## TiP-type HfP (space group P63/mmc)
MACE-MPA-0 (machine-learned potential) results
formation enthalpy: -1.3 eV per atom

## tetragonal Ni2Co3Fe2 (space group I4mm)
PBE results
electronic density of states near the Fermi level (within about 0.2 eV): 0.971 states/eV per atom
spin polarization near E_F: -60.25 %
maximum local spin moment: 2.525 Bohr magnetons